With r2SCAN meta-GGA, we obtain for Sn₄Ag₂La₃ (#12) a ratio of absorption cross-section to particle volume for a small sphere suspended in water at wavelengths of 400 to 700 nm of 15 μm²/μm³ and a ratio of absorption cross-section to particle volume for a small sphere suspended in water at wavelengths of 700 to 1350 nm of 4.9 μm²/μm³.
With r2SCAN meta-GGA, we obtain for SnZnRhLi (#216) a ratio of absorption cross-section to particle volume for a small sphere suspended in water at wavelengths of 400 to 700 nm of 24 μm²/μm³ and a ratio of absorption cross-section to particle volume for a small sphere suspended in water at wavelengths of 700 to 1350 nm of 6.3 μm²/μm³.
With r2SCAN meta-GGA, we obtain for SnAu₆Pd (#187) a ratio of absorption cross-section to particle volume for a small sphere suspended in water at wavelengths of 400 to 700 nm of 20 μm²/μm³ and a ratio of absorption cross-section to particle volume for a small sphere suspended in water at wavelengths of 700 to 1350 nm of 3.3 μm²/μm³.
Calculations on PdIr₈ (#139) with r2SCAN meta-GGA yield a ratio of absorption cross-section to particle volume for a small sphere suspended in water at wavelengths of 400 to 700 nm of 6.9 μm²/μm³ and a ratio of absorption cross-section to particle volume for a small sphere suspended in water at wavelengths of 700 to 1350 nm of 1.8 μm²/μm³.
With r2SCAN meta-GGA, we obtain for Co₄MnTa (#216) a ratio of absorption cross-section to particle volume for a small sphere suspended in water at wavelengths of 400 to 700 nm of 12 μm²/μm³ and a ratio of absorption cross-section to particle volume for a small sphere suspended in water at wavelengths of 700 to 1350 nm of 4.1 μm²/μm³.
With r2SCAN meta-GGA, we obtain for Sn₆NiSr₂ (#164) a ratio of absorption cross-section to particle volume for a small sphere suspended in water at wavelengths of 400 to 700 nm of 14 μm²/μm³ and a ratio of absorption cross-section to particle volume for a small sphere suspended in water at wavelengths of 700 to 1350 nm of 4.1 μm²/μm³.
With r2SCAN meta-GGA, we obtain for Rh₂RuSc₄ (#166) a ratio of absorption cross-section to particle volume for a small sphere suspended in water at wavelengths of 400 to 700 nm of 17 μm²/μm³ and a ratio of absorption cross-section to particle volume for a small sphere suspended in water at wavelengths of 700 to 1350 nm of 5.8 μm²/μm³.
Calculations on Au₂AgRhLa₄ (#166) with r2SCAN meta-GGA yield a ratio of absorption cross-section to particle volume for a small sphere suspended in water at wavelengths of 400 to 700 nm of 19 μm²/μm³ and a ratio of absorption cross-section to particle volume for a small sphere suspended in water at wavelengths of 700 to 1350 nm of 8.3 μm²/μm³.